{"formula": "RuPtCuAl6", "sg": "No. 99", "xc": "MACE-MPA-0 (machine-learned potential)", "lowest optical phonon at the zone centre (negative if imaginary) [cm⁻¹]": 76.64}